r2SCAN gives PbP in R3m, no. 160 a calculated density of 6.85 g cm⁻³, an energy above the convex hull of competing phases of 336 meV atom⁻¹, an energy of cohesion of 2.81 eV per atom and a DOS at E_F of 0.18 per eV per atom.

r2SCAN predicts that Si3P2 in C2/m, no. 12 has a calculated density of 2.29 g cm⁻³, an energy above the convex hull of competing phases of 46 meV atom⁻¹ and an energy of cohesion of 4.25 eV per atom.